Q: What does DFT-r2SCAN give for Heusler SnAg2Li?
A: The rigidity modulus is 20 GPa and the Young modulus is 55 GPa.